Calculations on gaseous BH3(OMe2) (name: (dimethyl ether)trihydridoboron) with binary-encounter-Bethe (BEB) theory on G0W0 levels//ωB97X-D3(BJ) (remark: this method missed its lab check) yield a total electron-impact ionization cross section at the peak of 11.0 Å².

Calculations on an ordered monolayer of the thiol C6H5F9S (R-SH → RS* + H*, R = 1H,1H,2H,2H-perfluorohexyl, H* on a surface anion) on pristine (001) facet of monoclinic-phase HfO2 (Γ = 3.79 molecules nm⁻², 1/cell) with optB88-vdW on rev-vdW-DF2 geometries (remark: this kind of calculation missed its lab check; such changes were mostly too negative; the surface may rebuild to a lower form) yield a work function change upon coating (vacuum level shift, no band bending) of 0.34 eV.

Calculations on the P_Si-F_O complex in HfSiO4 (hafnium(IV) silicate) [No. 141] (ground-state structure at each charge state q) with DD-r2SCAN (remark: not checked against measurements) yield an Ω_rel at q = 0 of 2.0 Å3, a biaxial strain coefficient of the formation energy, (001) plane, tensile strain positive, charge state q = 0 of 12 meV/%, a strain sensitivity of the defect formation energy under [100] uniaxial tensile stress, signed minimum over orientations (q = 0) of -8 meV/% and a highest slope of formation energy vs. tensile strain among defect orientations, uniaxial stress along [100], charge 0 of 20 meV/%.

With binary-encounter-Bethe (BEB) theory on Hartree-Fock orbitals with an ωB97M-V threshold, we obtain for gaseous Ge(dmae)2 (name: bis(2-dimethylaminoethoxo)germanium) (remark: this method missed its lab check) a total electron-impact ionization cross section at the peak of 31.5 Å².

Calculations on the ligand redistribution ScCl3(g) + SiF4(g) → ScCl2F(g) + SiClF3(g) with transition-state theory with Eckart tunneling on r2SCAN-D4//ωB97X-D3(BJ) (remark: not checked against measurements; part of the path wasn't followed, so the barrier may be higher) yield a base-10 logarithm of the limiting high-pressure rate constant k∞ in cm³ molecule⁻¹ s⁻¹ at 100 °C of -14.8, a base-10 logarithm of the limiting high-pressure rate constant k∞ in cm³ molecule⁻¹ s⁻¹ at 200 °C of -14.7, a base-10 logarithm of the limiting high-pressure rate constant k∞ in cm³ molecule⁻¹ s⁻¹ at 300 °C of -14.6 and a base-10 logarithm of the limiting high-pressure rate constant k∞ in cm³ molecule⁻¹ s⁻¹ at 400 °C of -14.4.

With RPBE//rev-vdW-DF2, we obtain for BH2 adsorbed on a (321) molybdenum surface already carrying 1.8 acetylacetonate groups per square nanometer (1.67 nm² cell, acac: acetylacetonate) (remark: the same calculation in rev-vdW-DF2 missed its lab check on clean surfaces; the layer has a lower arrangement that the search missed) a ΔE_form (ref. BH3(g) and H2(g)) of -2.32 eV.

With r2SCAN+rVV10 on r2SCAN geometries, we obtain for cleavage through a sheet of interstitial H in the (0001) plane of SiC [P63mc] (4H polytype, 6.1 H per nm² or 1 per 2 primitive cells of the plane, neutral cell, cut between atomic planes 1.89 Å apart, with Si outermost on one side and C on the other) (remark: not checked against measurements; may depend on the slab's thickness) a relaxed ΔW_sep per H atom (bulk-to-surface E_seg, negative if embrittling) of -4.93 eV, a relative change in relaxed work of separation with respect to the pure crystal of -64.7 % and a relaxed W_sep (total for the two surfaces) of 2.63 J m-2.

Calculations on a Zn atom (bonded to 4 O; 3.79 Å from the defect) at an O vacancy holding one H (charge +1; as H on metal; the missing O was bonded to 2 Ga and 1 Zn; nearest metals Ga at 1.8 Å, Ga at 2.2 Å, Zn at 2.4 Å, Ga at 2.9 Å and Ga at 3.1 Å) in gallium zinc oxide (amorphous, 5 Ga per 1 Zn) with HSE06 on r2SCAN geometries (remark: such values missed their lab check; a learned potential made the glass) yield a C_Q (e²qQ/h) of ⁶⁷Zn of -20.7 MHz.

Calculations on the Mg_Al-Hf_Al complex in alpha-aluminum(III) oxide (charge 0, atom: Hf with 6 O at 1.95 to 2.15 Å, part of the defect) with r2SCAN ΔSCF (remark: such values missed their lab check, which had only other elements; the frozen core may make Hf's shifts 10 to 20% too large) yield a Hf 4f core-level shift with respect to Hf_Al in the +1 charge state of -0.52 eV, a Hf 4f initial-state CLS vs. Hf_Al (q = +1) of -0.52 eV and a final-state component of the Hf 4f CLS (vs. Hf_Al with q = +1) of 0.00 eV.

With optB88-vdW//rev-vdW-DF2, we obtain for the surface reaction HCHO(ad) → CH2(ad) + O(ad) on ethylbenzene-modified Ru(0001) (1.3 molecules nm⁻²) (1.59 nm² cell, PhEt: ethylbenzene) (remark: the same calculation in rev-vdW-DF2 missed its lab check on clean surfaces' barriers; any barrier to entering the layer is left out) a TS energy vs. gas-phase reactant of -0.50 eV.

With LAK on r2SCAN geometries, we obtain for an O atom (bonded to 1 In, 1 Ga and 2 Zn; 3.39 Å from the defect) at an O vacancy (charge 0; the missing O was bonded to 4 Zn; nearest metals Zn at 1.6 Å, Zn at 1.6 Å, Zn at 1.7 Å, Zn at 2.1 Å and Ga at 3.5 Å) in amorphous indium gallium zinc oxide with an atomic ratio of In:Ga:Zn = 5:1:6 (remark: such values missed their lab check; a learned potential made the glass) a NQCC C_Q for ¹⁷O of -1.47 MHz.

With r2SCAN+rVV10, we obtain for Sr-doped rocksalt Zn0.67Mg0.33O with 16.7% of the cation sites substituted (fully relaxed, single Zn24Mg16Sr8O48 SQS) (remark: this method missed its lab check) a ΔE relative to wurtzite of 35.1 meV per formula unit.

With HSE06, we obtain for V_Si near the SiO2/4H-SiC(11-20) interface (in 4H-SiC, d = 5.3 Å from interface 1, site CN = 4 (C)) (remark: one site in one model; one charge is only metastable; this method missed its lab check) a thermodynamic charge-state transition energy (-3/-4) measured from the valence band top of 4H-SiC of 3.30 eV, an EC − ε(-3/-4) of 4H-SiC of -0.16 eV, a (-3/-4) charge transition level above the a-SiO2 VBM of 5.68 eV and a (-3/-4) charge transition level below the CBM of amorphous SiO2 of 1.79 eV.

With HSE06 ΔSCF on r2SCAN+rVV10 geometries, we obtain for a Sb atom (in C3H9ClSbSeSi; bonded to Cl and Se, and to O of the surface) of the adsorbed product of the step O-SbCl2* + Se(SiMe3)2 → O-SbCl(Se(SiMe3))* + SiMe3Cl (earlier: SbCl3 binds at O-H and loses Cl as HCl) on α-cristobalite SiO2(101) surface with 4.9 single silanol groups per nm² (surface coverage 0.61 nm⁻²) (remark: its lab check passed, but had no case like this; its calibration, in a metal, may not carry over; the product may have lower forms; less sure, as electrons probably drifted into a level that the hole pulls down) a Sb 3d5/2 binding energy (referenced to the vacuum level of the adsorbate-free surface, calibrated to one measured line) of 536.11 eV.

With HSE06, we obtain for the V_N-Ge_Al complex in AlN (aluminium nitride) (charge +1, spin 1/2, about Cs symmetry, nucleus: Al with 4 N at 1.88 to 1.90 Å, 6.17 Å from the atom with the most spin, mean of 2 alike) an e²qQ/h of ²⁷Al of 1.54 MHz, an asymmetry parameter η of 0.78, an atomic spin population (Voronoi partitioning) of 0.005 electrons, a s-projected spin magnetization within the atom's PAW sphere of 0.002 electrons, a l = 1 component of the spin population in the atom's PAW sphere of 0.003 electrons and a d contribution to the site's PAW-sphere spin magnetisation of 0.001 electrons.

Calculations on In on Al's site in Ti2AlC [P63/mmc] with PBEsol on r2SCAN geometries (remark: not checked against measurements) yield a dissolution energy of In with elemental bulk In and Al as reference states of 0.06 eV.

Calculations on substitutional Cr on the Ga site at the As-core undissociated 60° dislocation in GaAs (gallium monoarsenide) [No. 216] (Burgers vector 1/2⟨110⟩, line along ⟨110⟩, glide plane (111), core structure: glide set, with a 5/7 ring and a single period, one defect per 16.0 Å of line) with r2SCAN (remark: this method missed its lab check in Si) yield a segregation energy to the dislocation with EF at VBM + 0.16 eV, sign chosen so that positive means attraction of 0.89 eV and a segregation energy to the dislocation with EF at VBM + 0.72 eV, sign chosen so that positive means attraction of 0.84 eV.

Calculations on the Sn_Ge-S_Ge complex in Ge (germanium) (spin-polarized, total moment 0 μB at charge state +2 and 1 μB at charge state +1) with DD-r2SCAN yield an E(+2/+1) - E_VBM of 0.23 eV and an E_CBM - E(+2/+1) of 0.47 eV.

With r2SCAN+rVV10, we obtain for polar Pca2₁ orthorhombic Hf0.5Zr0.5O2 ((011) film with εxx = εyy = 0% in the film plane, one Hf16Zr16O64 SQS supercell, all polar units switched together via the tetragonal phase) a mean anion displacement relative to the cations of 0.574 Å and an average dynamical charge per anion along the switching path of -1.96 e.

Calculations on the elementary step Ta(CH3)3Cl2* → Ta(CH2)(CH3)2Cl2* + H* on TaSi2(10-12) (Si termination) with CH3 pre-adsorbed at 6.5 per nm² (A = 1.53 nm²) with r2SCAN+rVV10//rev-vdW-DF2 (remark: the same calculation in rev-vdW-DF2 missed its lab check on clean surfaces' barriers; the surface itself rearranges; the layer rearranges into a higher form than its reference, and a lower one may exist; a lower path, on which other bonds change too, may exist) yield an Ea from the adsorbed reactant of 1.73 eV and a TS energy vs. gas-phase reactant of 1.15 eV.

With r2SCAN on r2SCAN+rVV10 geometries, we obtain for a C atom (in C4H13N2OSn; bonded to 3 H and N; one of 4 alike) of the adsorbed product of the step O-Sn(NMe2)3* + H2O → O-Sn(NMe2)2(OH)* + HNMe2 (earlier: Sn(NMe2)4 binds at O-H and loses NMe2 as HNMe2) on hydroxyl-terminated wurtzite ZnO(0001) with bridging OH at a surface density of 5.6 nm⁻² (surface coverage 0.92 nm⁻²) (remark: the slab has an unscreened polarization field; the product may have lower forms) a ground-state q_Bader(C) of 0.41 e, a QTAIM charge of C in the presence of the core hole, including the hole's charge of -0.75 e, an increase in the adsorbate's Bader electron population with the core hole (an overestimate of the charge transfer) of 0.19 and a difference between the highest and lowest initial-state C 1s shifts of like atoms of 0.33 eV.

Calculations on vacancy-mediated migration of tin in Ru2Al3 [No. 139] (from substitutional Sn on the Ru sublattice plus an Ru vacancy, the most stable pair having Sn on an Al site) with RPBE on r2SCAN geometries (remark: the same calculation in r2SCAN missed its lab check; an upper bound) yield an activation energy of diffusion at a fixed vacancy concentration of 2.77 eV.

With CCSD(T)//ωB97X-D3(BJ), we obtain for the gas-phase reaction HfCpCl3 + B(OH)(OSiH3)2 → Hf(OB(OSiH3)2)Cl3 + CpH (second reactant: a molecular model of boron's hydroxyl; surface modeled: silica) (remark: not checked against measurements; the new group bends back onto the metal, which a surface may not allow) a ΔH_rxn at 298 K of 14.4 kJ/mol.

Calculations on gold at the coincidence-lattice interface between Ru(0001) and the O-terminated (0001) face of α-quartz SiO2 (areal solute density 1/0.82 nm⁻², commensurate 13:4 surface cells, θ = 13.9°, ε(SiO2) = -0.9%, -0.9%) with RPBE (remark: the same calculation in r2SCAN missed its lab check; an idealized interface, with no sites tried inside the SiO2; the fracture surfaces are metastable; the bare oxygen-rich face may have a lower form) yield a Rice-Wang change in work of separation per solute atom, solute on the Ru fracture surface (negative if embrittling) of -0.71 eV.